DFT results

HfGeO<sub>4</sub> in No. 125, (100) face, 5.1 Å film by DFT (r2SCAN) -> electron affinity 3.57 eV
Cd<sub>3</sub>S<sub>2</sub>Se in No. 9, (010) face, 7.3 Å film by DFT (PBEsol) -> electron affinity 4.37 eV
CsAgBr<sub>2</sub> in No. 129, (100) face, 10.4 Å film by DFT-LDA -> electron affinity 3.70 eV
Ba<sub>2</sub>YTaO<sub>6</sub> in No. 87, (100) face, 5.9 Å film by DFT (PBEsol) -> electron affinity 1.44 eV
Mg<sub>2</sub>HgZnS<sub>4</sub> in No. 121, (100) face, 11.3 Å film by hybrid DFT (HSE06) -> electron affinity 3.54 eV
ordered Mg<sub>0.2</sub>Cd<sub>0.8</sub>Se in No. 82, (100) face, 19.1 Å film by BEEF-vdW -> electron affinity 5.19 eV
In<sub>3</sub>P<sub>2</sub>As in No. 9, (010) face, 12.6 Å film by DFT-LDA -> electron affinity 4.40 eV
BaWN3 in C2/m, (010) surface, 7.7 Å film by vdW-DF-cx -> electron affinity 1.59 eV
Mg<sub>2</sub>HgS<sub>3</sub> in No. 43, (010) face, 12.1 Å film by hybrid DFT (HSE06) -> electron affinity 3.83 eV
Na2TiO3 in C2/c, (001) surface, 10.0 Å film by hybrid DFT (HSE06) -> electron affinity 1.30 eV
ordered Sc<sub>0.4</sub>In<sub>0.6</sub>N in No. 160, (11-20) face, 7.0 Å film by DFT (r2SCAN) -> electron affinity 3.41 eV
SnTe<sub>2</sub> in No. 205, (110) face, 7.9 Å film by DFT (r2SCAN) (remark: doubtful: the cells may differ in a second way, such as a distortion that only some of them made, so their differences needn't come from the stated change) -> electron affinity 4.40 eV
Sb<sub>6</sub>S<sub>2</sub>Te<sub>7</sub> in No. 12, (110) face, 8.2 Å film by DFT (PBEsol) -> electron affinity 4.53 eV
TiSi3C4 in Cm, (010) surface, 6.3 Å film by DFT (PBEsol) -> electron affinity 3.80 eV
BeHgS2 in Pmn21, (010) surface, 22.9 Å film by DFT (r2SCAN) -> electron affinity 4.24 eV
Mg2Cd3Te5 in C2, (100) surface, 15.3 Å film by hybrid DFT (HSE06) -> electron affinity 3.99 eV
CsPSSe2 in Immm, (110) surface, 17.0 Å film by DFT (r2SCAN) -> electron affinity 3.31 eV
MgGa<sub>2</sub>GeO<sub>6</sub> in No. 15, (110) face, 12.9 Å film by hybrid DFT (HSE06) -> electron affinity 4.37 eV
MgMn2Cl6 in C2/m, sheet, 1 layer by rVV10 (remark: not the ground state) -> electron affinity 4.72 eV
K<sub>2</sub>YO<sub>6</sub>I in No. 225, (110) face, 11.6 Å film by DFT (PBEsol) -> electron affinity 3.99 eV
CdZn<sub>4</sub>Se<sub>4</sub>Te in No. 44, (100) face, 8.2 Å film by hybrid DFT (HSE06) -> electron affinity 3.55 eV
chalcopyrite AgGaS<sub>2</sub> in No. 122, (110) face, 12.0 Å film by DFT (r2SCAN) -> electron affinity 4.14 eV
Sn2Se3 in R-3c, (0001) surface, 13.0 Å film by vdW-DF-cx -> electron affinity 4.51 eV
TiO<sub>2</sub>-II, (110) face, 7.0 Å film by vdW-DF-C09 -> electron affinity 4.48 eV; vs expt.: TiO2 (phase not stated): electron affinity 4.8 eV (single crystal, (110) face, derived from measured work function minus bulk Fermi level depth, UPS and conductivity)
Tl2PtCl5Br in I4mm, (100) surface, 6.9 Å film by HISS -> electron affinity 4.63 eV
NaAlSe<sub>2</sub> in No. 140, (100) face, 11.3 Å film by hybrid DFT (HSE06) -> electron affinity 3.43 eV
chalcopyrite Ga<sub>0.5</sub>Al<sub>0.5</sub>As, (110) face, 14.0 Å film by DFT (PBEsol) -> electron affinity 4.42 eV
MgWO<sub>4</sub> in No. 15, freestanding sheet, 2 layers by rev-vdW-DF2 -> electron affinity 4.74 eV
LaH<sub>2</sub>I in No. 164, freestanding sheet, 1 layer by N12-SX -> electron affinity 3.17 eV
ThNAt in P4/nmm, sheet, 3 layers by HSE06+D3(BJ) -> electron affinity 2.50 eV
CdInSbSe, slab model of the (11-20) surface, about 9 Å thick (on the ordered crystal's own axes), with P for the outermost Sb by DFT-LDA -> electron affinity 4.52 eV
In<sub>3</sub>PAs<sub>2</sub> in No. 44, (100) face, 8.5 Å film by DFT (PBEsol) -> electron affinity 4.04 eV